We ran PBEsol on HSE06 geometries on the N-Si pair (N_O–Si_In) in cubic indium(III) oxide (charge +3, spin 1/2, on the In site with 6 O at a mean 2.19 Å, about C1 symmetry, nucleus: In with 6 O at 2.12 to 2.31 Å, 3.21 Å from the atom with the most spin) (remark: the isotropic part lacks core polarization) and found that its isotropic hyperfine coupling constant a_iso for ¹¹⁵In is 118 MHz and its b(¹¹⁵In) (A∥ = a + 2b) is 7.80 MHz. When Si on Ga's site next to a vacancy of In in InGaZnO4 (space group P2/m) (Ga and Zn ordered in rows, charge -1, spin 1/2, on the In site with 6 O at a mean 2.19 Å, about C1 symmetry, nucleus: In with 6 O at 2.13 to 2.23 Å, 5.1 Å from the atom with the most spin) is calculated with HSE06 (remark: the isotropic part lacks core polarization), the isotropic hyperfine coupling constant a_iso for ¹¹⁵In is -6.30 MHz and the b(¹¹⁵In) (A∥ = a + 2b) is 0.21 MHz.